Computed values

* La<sub>10</sub>Si<sub>8</sub>N<sub>3</sub> (P-62m): DFT (r2SCAN) position of the reflectivity dip 510 nm, R<sub>min</sub> at the reflectivity dip 39 %